Computed values

## PtCo₄Mn₃ (P-4m2), Ga incorporated on the Co sublattice (Ga(Co)) (site 3 of 3), 1 in every 16 substituted
r²SCAN results
remark: doubtful: the run may have ended in a false, metastable or unconverged electronic or spin state
density of states N(E) averaged over approximately EF ± 0.4 eV: 0.536 states/eV per atom
spin polarization around the Fermi energy: -34.69 %
total spin moment per cell: 21.61 μ_B

## SnCdS₂ (P6₃mc)
PET-MAD-S 1.6 (machine-learned potential) results
GH: 9.27 GPa
Young's modulus (Voigt–Reuss–Hill average): 25.43 GPa
C11: 48.35 GPa
C12: 34.42 GPa
C13: 16.56 GPa
C33: 65.50 GPa

## Cs₂TeCl₄Br₂ (I4/mmm)
r²SCAN results
cell volume per atom: 34.5 Å³ per atom

## Cd₂Sn₄Te₅S (Cmmm)
HSE06 results
cell volume per atom: 30.1 Å³ per atom

## epsilon-GaSe, Ir incorporated on the Se sublattice (Ir(Se)) (site 2 of 2), Ir doping level: 6.25%
r2SCAN+D3(BJ) results
lattice parameter a: 3.769 Å
length of lattice vector c: 15.28 Å
mean distance between the dopant and its 3 nearest neighbours: 2.372 Å
relative variation of the volume per atom: -4.128 %

## AlAgSe₂ (P3m1), (11-20)-oriented surface, 7.4 Å thin film
PBEsol+D3 results
remark: doubtful: it includes the strain energy of another functional's geometry
γ_surf: 0.44 J/m2

## In₄PtIrSc₂ (Amm2), neutral Ir-on-In antisite defect (Ir(In)) (12-fold site), supercell size: 24 atoms, reference: pure elements
SCAN+rVV10 results
remark: doubtful: it includes the strain energy of another functional's geometry
energy of formation: 1.01 eV

## Li₂MgSiSe₂S₂ (C2)
r²SCAN results
bulk modulus B0: 42 GPa

## Cs2RuCl2Br4 (I4/mmm), neutral Cl vacancy, 36-atom cell
r²SCAN results
remark: doubtful: the result may have an error that comes from the set-up or the analysis
computed largest energy gap near the Fermi level: 0.225 eV

## Ti₂CGe (R-3m), neutral Ge-on-Ti antisite defect (Ge(Ti)), supercell of 28 atoms
rMS-RPBEl results
density of states N(E) averaged over approximately EF ± 0.4 eV: 0.451 states/eV per atom

## Co4Ru3Ni (P-4m2)
HSE12s results
remark: doubtful: the run may have ended in a false, metastable or unconverged electronic or spin state
net magnetic moment μ: 1.44 μB per atom

## GaAgSTe (Cc), (010)-oriented surface, 12.7 Å thin film
LDA results
ionization potential (IP): 5.53 eV

## ZnCd₂MgS₄ (R3m), (11-20)-oriented surface, 6.0 Å thin film
WC results
electron affinity χ: 3.60 eV

## Ti3Se4 (C2/m)
EV93 results
density of states N(E) averaged over approximately EF ± 0.2 eV: 0.880 states/eV per atom

## α′-Ga₂S₃ (Cc), Re incorporated on the Ga sublattice (Re(Ga)) (site 2 of 2), 1 in every 12 substituted
PBEsol results
substitution energy E_sub: 3.37 eV

## Al₂CaPo₄ (I422)
HSE06 results
lattice parameter a: 8.354 Å
length of lattice vector c: 6.860 Å
density: 6.452 g/cm³
avg. NN distance rNN: 2.841 Å
mean Ca–neighbor distance (8 nearest neighbors): 3.515 Å

## Al₂AuTi (P4/mmm), neutral Al vacancy (V(Al)), supercell of 32 atoms
HSE06 results
density of states N(E) averaged over approximately EF ± 0.4 eV: 0.403 states/eV per atom

## AuRu₂Sc₃ (P4/mmm), neutral Au-on-Ru antisite defect (Au(Ru)), supercell size: 24 atoms, reference: pure elements
r2SCAN+SOC results
energy of formation: -0.33 eV

## Cd2Mn3O8 (C2/m), (110) surface, 5.0 Å film
PET-OMat-S (machine-learned potential) results
remark: not the ground state
γ_surf: 0.98 J/m2

## Co6ZnCd2Si3 (Cmmm)
r2SCAN+rVV10 results
cell volume per atom: 11.8 Å³ per atom

## MoNb₃N₄ (P-6m2), neutral N vacancy (V(N)) (next to 3 Mo and 3 Nb), supercell size: 32 atoms, reference: pure elements
r²SCAN results
energy of formation: 1.26 eV

## Y4CuZn2Ga (R-3m), (11-20) surface, 12.4 Å film
HSE06 results
workfunction: 3.56 eV

## GaFe₄Hf₅ (P4/mmm)
PBEsol results
net magnetic moment μ: 0.10 μB per atom

## Al₆CuNi₄Pt (P4mm)
r²SCAN results
density of states N(E) averaged over approximately EF ± 0.4 eV: 0.335 states/eV per atom

## UNa₂I₆ (R-3), isolated sheet, 2-layer stack
rVV10 results
avg. NN distance rNN: 3.086 Å
height difference Δz between the highest and lowest atoms: 10.56 Å
average spacing between neighboring layers: 6.921 Å

## GaHg₂AgSe₄ (I-42m), neutral Hg vacancy (V(Hg)), supercell of 32 atoms
BEEF-vdW results
computed energy separation between the highest filled and lowest empty states: 0.000 eV

## MgCrP2O7 (C2), neutral O vacancy (site 4 of 4), 33-atom cell, from the pure elements
r²SCAN results
energy of formation: 4.54 eV

## Mg5VO6 (C2/m), (010) surface, 4.5 Å film
HSE06 results
remark: doubtful: the k-mesh, or the interpolation on it, may be too coarse
workfunction: 2.87 eV

## CrPt6In (P4/mmm), Sn substituting for In, 1 in 4
r²SCAN results
substitution energy E_sub: 0.26 eV

## TaHf₂S₃Se₃ (P3m1), neutral S-on-Hf antisite defect (S(Hf)) (site 1 of 2), supercell size: 36 atoms, reference: pure elements
r²SCAN results
remark: doubtful: it includes the strain energy of another functional's geometry
energy of formation: 6.33 eV

## Ni₅Pt₄Mn (P4/m), (101)-oriented surface, 9.2 Å thin film
HSE06 results
net magnetic moment μ: 1.11 μB per atom

## KMgH9C2O10 (P-1), neutral O interstitial, 46-atom cell, from the pure elements
r²SCAN results
remark: doubtful: it includes the strain energy of another functional's geometry
energy of formation: 2.84 eV